Simulation summary

hexagonal CaAu2Ga3 (P6/mmm) was studied in PET-MAD-S 1.6 (machine-learned potential), where its C44 equals 12.39 GPa, its ν_VRH equals 0.381, its longitudinal sound velocity v_l (polycrystalline) equals 3.248 km/s, its v_t (polycrystal) equals 1.425 km/s and its θ_D from the mean sound velocity equals 178.1 K.
NaLi3ZrSe4 (P-43m) was studied in WC, where its C44 equals 3.36 GPa, its ν_VRH equals 0.351, its longitudinal sound velocity v_l (polycrystalline) equals 2.990 km/s, its v_t (polycrystal) equals 1.432 km/s and its θ_D from the mean sound velocity equals 158.2 K.
rhombohedral NaFe2BiO6 (R3) was studied in SevenNet-0 (machine-learned potential) (remark: doubtful: it relaxed to a cell whose proportions differ from the given one's by over 8%), where its C44 equals 40.60 GPa, its ν_VRH equals 0.329, its longitudinal sound velocity v_l (polycrystalline) equals 5.294 km/s, its v_t (polycrystal) equals 2.673 km/s and its θ_D from the mean sound velocity equals 387.8 K.
trigonal SrBeAsH (P3m1) was studied in MACE-MPA-0 (machine-learned potential), where its C44 equals 46.44 GPa, its ν_VRH equals 0.222, its longitudinal sound velocity v_l (polycrystalline) equals 5.435 km/s, its v_t (polycrystal) equals 3.251 km/s and its θ_D from the mean sound velocity equals 421.5 K.
Within rVV10, ZrGeS2Se2 (P-3m1) is found to have a C44 of 6.45 GPa and a ν_VRH of 0.286.
AlPS4 (I-4) was studied in PET-OMAD-S+D3(BJ) (machine-learned potential), where its C44 equals 35.42 GPa, its ν_VRH equals 0.258, its longitudinal sound velocity v_l (polycrystalline) equals 4.508 km/s, its v_t (polycrystal) equals 2.575 km/s and its θ_D from the mean sound velocity equals 311.5 K.
Within SevenNet-l3i5+D3(BJ) (machine-learned potential), rhombohedral H6O2ICl (R3m) is found to have a C44 of 6.03 GPa, a maximum zone-centre vibrational frequency of the computational cell of 2925 cm⁻¹, an energy of mixing ΔE_mix (reference states: H3OI and H3OCl, both in space group R3m) of 10.06 meV atom⁻¹ and a ν_VRH of 0.303.
Rh4Zn3Al (I4/mmm) was studied in SevenNet-l3i5 (machine-learned potential), where its C44 equals 79.75 GPa, its ν_VRH equals 0.366, its longitudinal sound velocity v_l (polycrystalline) equals 5.191 km/s, its v_t (polycrystal) equals 2.382 km/s and its θ_D from the mean sound velocity equals 332.8 K.
tetragonal CdLa3Y2 (P4/mmm) was studied in SevenNet-0 (machine-learned potential), where its C44 equals 4.20 GPa, its ν_VRH equals 0.438, its longitudinal sound velocity v_l (polycrystalline) equals 2.662 km/s, its v_t (polycrystal) equals 0.887 km/s and its θ_D from the mean sound velocity equals 92.82 K.
rhombohedral ZrNb2Si2C5 (R3m) was studied in PET-OMat-S (machine-learned potential) (remark: doubtful: the cell is unstable against strain in DFT), where its C44 equals 21.43 GPa, its ν_VRH equals 0.367, its longitudinal sound velocity v_l (polycrystalline) equals 6.993 km/s, its v_t (polycrystal) equals 3.207 km/s and its θ_D from the mean sound velocity equals 454.2 K.
trigonal Mn2RuC6As6 (P-31m) was studied in DFT (PBEsol), where its C44 equals 4.84 GPa, its ν_VRH equals 0.404, its longitudinal sound velocity v_l (polycrystalline) equals 2.621 km/s, its v_t (polycrystal) equals 1.051 km/s and its θ_D from the mean sound velocity equals 130.5 K.
Within PET-OMAD-S (machine-learned potential), SrCaLi2P2 (P-3m1) is found to have a C44 of 40.68 GPa, a ν_VRH of 0.191, a longitudinal sound velocity v_l (polycrystalline) of 5.831 km/s, a v_t (polycrystal) of 3.605 km/s and a θ_D from the mean sound velocity of 436.6 K.
Ni5GeSi (P4/mmm) was studied in PET-OMat-S (machine-learned potential), where its C44 equals 107.4 GPa, its ν_VRH equals 0.315, its longitudinal sound velocity v_l (polycrystalline) equals 6.024 km/s, its v_t (polycrystal) equals 3.129 km/s and its θ_D from the mean sound velocity equals 458.0 K.
Within PET-MAD-S 1.6 (machine-learned potential), tetragonal TiNb2Si2 (P4/mbm) is found to have a C44 of 113.0 GPa, a ν_VRH of 0.216, a longitudinal sound velocity v_l (polycrystalline) of 7.067 km/s, a v_t (polycrystal) of 4.253 km/s and a θ_D from the mean sound velocity of 560.5 K.
Within MACE-MPA-0 (machine-learned potential), hexagonal CsY2TlTe4 (P-6m2) is found to have a C44 of 14.47 GPa, a ν_VRH of 0.272, a longitudinal sound velocity v_l (polycrystalline) of 2.902 km/s, a v_t (polycrystal) of 1.625 km/s and a θ_D from the mean sound velocity of 160.2 K.
Within HSE06 hybrid DFT, cubic MgAgNiAl (F-43m) is found to have a C44 of 56.46 GPa, a ν_VRH of 0.331, a longitudinal sound velocity v_l (polycrystalline) of 5.074 km/s, a v_t (polycrystal) of 2.548 km/s and a θ_D from the mean sound velocity of 346.2 K.
trigonal Pd3AgCu2 (P-3m1) was studied in EAM (force field), where its C44 equals 35.36 GPa, its ν_VRH equals 0.377, its longitudinal sound velocity v_l (polycrystalline) equals 4.428 km/s, its v_t (polycrystal) equals 1.966 km/s and its θ_D from the mean sound velocity equals 272.1 K.
Within DFT (PBEsol), cubic Cu3Ge (Pm-3m) is found to have a C44 of 61.21 GPa, a ν_VRH of 0.350, a longitudinal sound velocity v_l (polycrystalline) of 4.954 km/s, a v_t (polycrystal) of 2.382 km/s and a θ_D from the mean sound velocity of 346.5 K.
rhombohedral La2BCl (R-3m) was studied in MACE-MPA-0 (machine-learned potential), where its C44 equals 29.37 GPa, its ν_VRH equals 0.261, its longitudinal sound velocity v_l (polycrystalline) equals 3.938 km/s, its v_t (polycrystal) equals 2.240 km/s and its θ_D from the mean sound velocity equals 250.7 K.
tetragonal SrBaTi2N4 (P4mm) was studied in SevenNet-l3i5 (machine-learned potential), where its C44 equals 36.75 GPa, its ν_VRH equals 0.317, its longitudinal sound velocity v_l (polycrystalline) equals 5.605 km/s, its v_t (polycrystal) equals 2.901 km/s and its θ_D from the mean sound velocity equals 387.4 K.
Within MACE-MPA-0 (machine-learned potential), hexagonal ZrRu6Si4 (P-6m2) is found to have a C44 of 113.4 GPa, a ν_VRH of 0.321, a longitudinal sound velocity v_l (polycrystalline) of 6.436 km/s, a v_t (polycrystal) of 3.305 km/s and a θ_D from the mean sound velocity of 453.7 K.
Within PET-OMat-S (machine-learned potential), rhombohedral NiWF6 (R-3) is found to have a C44 of 31.93 GPa, a ν_VRH of 0.167, a longitudinal sound velocity v_l (polycrystalline) of 3.130 km/s, a v_t (polycrystal) of 1.978 km/s and a θ_D from the mean sound velocity of 267.2 K.
In3Al2P3N2 (R3m) was studied in PET-OMat-S+D3(BJ) (machine-learned potential), where its C44 equals 26.18 GPa, its ν_VRH equals 0.352, its hardness (Vickers, empirical estimate) equals 4.223 GPa, its longitudinal sound velocity v_l (polycrystalline) equals 5.206 km/s, its v_t (polycrystal) equals 2.489 km/s and its θ_D from the mean sound velocity equals 311.7 K.
rhombohedral AuRhO2 (R-3m) was studied in PET-OMAD-S (machine-learned potential), where its C44 equals 39.61 GPa, its ν_VRH equals 0.386, its longitudinal sound velocity v_l (polycrystalline) equals 4.677 km/s, its v_t (polycrystal) equals 2.016 km/s and its θ_D from the mean sound velocity equals 292.9 K.